Calculated properties

- MgAl3B8 in Pmmm: PET-MAD-S 1.6 (machine-learned potential) lowest optical phonon at the zone centre (negative if imaginary) 230.8 cm⁻¹
- intermetallic Ta2WAl9 in Fmmm, orthorhombic: MACE-MPA-0 (machine-learned potential) lowest optical phonon at the zone centre (negative if imaginary) 70.82 cm⁻¹
- lead telluride PbTe, two-dimensional crystal: DFT-LDA lowest optical phonon at the zone centre (negative if imaginary) 34.60 cm⁻¹
- In5Ga2SbAs6 in R3m, rhombohedral: PET-OMAD-S (machine-learned potential) lowest optical phonon at the zone centre (negative if imaginary) 23.74 cm⁻¹
- CdI2, sheet: GGA-PBE lowest optical phonon at the zone centre (negative if imaginary) 51.64 cm⁻¹
- calcium zinc oxide Ca3ZnO4 in R-3m, rhombohedral: GGA-PBE lowest optical phonon at the zone centre (negative if imaginary) 66.83 cm⁻¹, mean electronic relative permittivity 4.161, long-wavelength refractive index (mean over directions) 2.040, birefringence (extraordinary less ordinary index) -0.039
- half-Heusler LiZnAs in F-43m, cubic: GGA-PBEsol lowest optical phonon at the zone centre (negative if imaginary) 182.8 cm⁻¹
- LuScAl2O6 in Fm-3m: MACE-MPA-0 (machine-learned potential) lowest optical phonon at the zone centre (negative if imaginary) -348.1 cm⁻¹
- iridium ruthenium platinum silicide Ir3Ru2PtSi3 in Amm2, orthorhombic: PET-OMat-S (machine-learned potential) lowest optical phonon at the zone centre (negative if imaginary) 19.16 cm⁻¹
- intermetallic W7Co in Im-3m, cubic: MACE-MPA-0 (machine-learned potential) lowest optical phonon at the zone centre (negative if imaginary) 93.71 cm⁻¹
- potassium copper arsenide K2CuAs in Cmcm, orthorhombic, under 4.5 GPa: GGA-PBE lowest optical phonon at the zone centre (negative if imaginary) 83.46 cm⁻¹
- ZrGeSi4N8 in I-4, tetragonal: PET-OMat-S (machine-learned potential) lowest optical phonon at the zone centre (negative if imaginary) 84.77 cm⁻¹
- lithium iron platinum oxide Li3Fe3PtO8 in R-3m, rhombohedral: PET-OMat-S (machine-learned potential) (remark: not the ground state) lowest optical phonon at the zone centre (negative if imaginary) 99.27 cm⁻¹
- intermetallic TiMo in Cmmm, orthorhombic, +1% uniaxial deformation along [010]: SevenNet-l3i5 (machine-learned potential) lowest optical phonon at the zone centre (negative if imaginary) 106.1 cm⁻¹
- aluminum oxide Al2O3 in R3m, rhombohedral, -2.4% uniaxial deformation along [0001]: GGA-PBEsol lowest optical phonon at the zone centre (negative if imaginary) 234.9 cm⁻¹
- SiGe3 in P-4m2, tetragonal, (001) in-plane biaxial strain of +3.6%: SevenNet-l3i5 (machine-learned potential) lowest optical phonon at the zone centre (negative if imaginary) 103.0 cm⁻¹